hcp Tl, (0001) facet, slab thickness = 13.9 Å
functional: CHGNet 0.3.0 (machine-learned potential)
surface formation energy: 0.18 J/m^2
observed: Tl (phase not stated): mean surface energy = 0.56 J/m² (553 K)

bct Sn in I4/mmm, No. 139, (110) facet, slab thickness = 10.0 Å
functional: LDA
remark: doubtful
surface formation energy: 0.50 J/m^2
observed: Sn (I41/amd): mean surface energy = 0.68 J/m² (at the melting point)

Nb2O5 in Pmmn, No. 59, (010) facet, slab thickness = 12.9 Å
functional: PBEsol
surface formation energy: 0.72 J/m^2

VCrO4-III, (110) facet, slab thickness = 4.6 Å
functional: PBE
remark: doubtful: it includes the strain energy of another functional's geometry
surface formation energy: 0.48 J/m^2

zinc-blende GaAs, (110) facet, slab thickness = 16.3 Å
functional: PBE+D4
remark: doubtful: it includes the strain energy of another functional's geometry
surface formation energy: 0.84 J/m^2
observed: surface energy = 0.86 J/m² (zinc-blende, (110) face)

Mn3Fe4 in R-3m, (0001) surface, 11.2 Å film
functional: r2SCAN
remark: doubtful: it includes the strain energy of another functional's geometry
surface formation energy: 3.27 J/m^2

IrLaGe3 in I4mm, No. 107, (100) facet, slab thickness = 4.5 Å
functional: r2SCAN
surface formation energy: 1.11 J/m^2

InGaSb2 in P3m1, No. 156, (11-20) facet, slab thickness = 8.8 Å
functional: LDA
surface formation energy: 0.48 J/m^2

Al3PAs2 in P3m1, No. 156, (11-20) facet, slab thickness = 9.9 Å
functional: PET-OMat-S (machine-learned potential)
surface formation energy: 0.75 J/m^2

TaTiO4 in Cmmm, (010) surface, 3.4 Å film
functional: SevenNet-0 (machine-learned potential)
surface formation energy: 0.79 J/m^2

Cu3AgO2 in R-3m, No. 166, (0001) facet, slab thickness = 6.2 Å
functional: PBE
surface formation energy: 0.17 J/m^2

rutile WO2 in P4_2/mnm, No. 136, (100) facet, slab thickness = 12.5 Å
functional: AM05
surface formation energy: 1.65 J/m^2

NbTiC2 in R-3m, No. 166, (11-20) facet, slab thickness = 9.3 Å
functional: PBEsol
surface formation energy: 3.73 J/m^2

α-Ta, (110) facet, slab thickness = 18.6 Å
functional: LDA
remark: doubtful: it includes the strain energy of another functional's geometry
surface formation energy: 2.73 J/m^2
observed: Ta (Im-3m): mean surface energy = 2.5 J/m² (solid at melting point)

Mn2CoO3 in Immm, (001) surface, 4.5 Å film
functional: PET-OMat-S (machine-learned potential)
surface formation energy: 1.35 J/m^2

CuAu in P-6m2, No. 187, (11-20) facet, slab thickness = 7.1 Å
functional: PBEsol+D3(BJ)
remark: doubtful: it includes the strain energy of another functional's geometry
surface formation energy: 2.34 J/m^2